rVV10 gives ZrNbSe2Te2 in P2/m a density of states within about 0.4 eV of the Fermi level of 0.577 states/eV per atom. HISS gives CoSnMgF6(11-20) in P312 (8.0 Å film) an electron affinity of 2.0 eV. DFT-PBEsol predicts that Ir4Pt2AlCo5 in I4/mmm (remark: doubtful) has a net moment of 0.6 μB/atom. DFT-PBEsol gives the (100) surface of HCdOF in Pmn21 (12.1 Å film) a calculated smallest direct gap of 2.049 eV.